Simulation summary

* BeCN₂(100) slab in I-4m2, #119, 14.8 Å thick layer: HISS electron affinity 1.48 eV
* Na₂AgCl₃(010) slab in Immm, #71, 11.1 Å thick layer: r2SCAN electron affinity 2.38 eV
* ordered GeS₀.₅Te₀.₅ in Pmc2₁, #26, ultrathin sheet, 1 layer thick: r2SCAN+rVV10 (remark: doubtful) electron affinity 3.41 eV
* WMo3Se4Te4, sheet: r2SCAN (remark: doubtful) electron affinity 4.33 eV
* Sr₂NbN₃(001) slab in C2/c, #15, 6.2 Å thick layer: TASK electron affinity 0.50 eV
* HCoOCl(11-20) slab in P6₃mc, #186, 8.2 Å thick layer: PBEsol electron affinity 5.30 eV
* cristobalite-type GeO₂(001) slab in P4₁2₁2, #92, 10.8 Å thick layer: r2SCAN+D3(BJ) electron affinity 5.59 eV
* Rb₂CaBr₄(100) slab in C2/m, #12, 12.2 Å thick layer: r2SCAN electron affinity 1.25 eV
* Sb2OSSe in C2/m, sheet, 2 layers: HSE06+D3 electron affinity 3.39 eV
* ordered ZnS₀.₈Se₀.₂(100) slab in I-4m2, #119, 7.7 Å thick layer: vdW-DF2 electron affinity 4.15 eV
* BaCoTe₂O₈(100) slab in C2/m, #12, 8.5 Å thick layer: mTASK (remark: doubtful) electron affinity 4.83 eV
* MgInBr₃(010) slab in Pnma, #62, 7.8 Å thick layer: PBEsol electron affinity 3.16 eV
* chalcopyrite AgInSe₂(110) slab in I-42d, #122, 4.3 Å thick layer: SCAN electron affinity 3.93 eV
* Mg₃BN₃(110) slab in P4/mmm, #123, 10.9 Å thick layer: BLYP electron affinity 2.84 eV
* orthorhombic ZnGeN₂(010) slab, 12.8 Å thick layer: vdW-DF-cx electron affinity 4.18 eV
* Al₂GeS(110) slab in I-42d, #122, 3.9 Å thick layer: LDA electron affinity 3.86 eV